DFT results

With r²SCAN with spin–orbit coupling, we obtain for orthorhombic RbCu2VS4 (Ama2) (remark: The undoped crystal's own electrons and holes change the coefficient by 10 μV/K or more up to 10¹⁸ per cm³ at 900 K, and the second set's often at heavier doping and lower temperature too. Those values hang on the gap, and on giving electrons and holes the same relaxation time. r2SCAN usually makes a gap too narrow. HSE06 gives these bands a gap of 2.13 eV) an undoped thermopower S at 600 K with relaxation time inversely proportional to the DOS of 876 μV/K and an undoped thermopower S at 900 K with relaxation time inversely proportional to the DOS of 632 μV/K.
Calculations on Ba2HfZrS6 (Fm-3m) with HSE06 with spin–orbit coupling yield a σ/τ at zero doping and T = 600 K of 6.9e-05 ×10¹⁸ per Ω m s and a σ/τ at zero doping and T = 900 K of 0.0081 ×10¹⁸ per Ω m s.
With r²SCAN and r²SCAN+rVV10, we obtain for In2Ta3Cl9 (C2/m) a static dielectric constant of 10.7.
With DFT-r2SCAN, we obtain for tetragonal La3Ta2N6 (I4/mmm) a La-projected mean phonon frequency of 122 1/cm, a Ta-projected mean phonon frequency of 174 1/cm and a N-projected mean phonon frequency of 436 1/cm.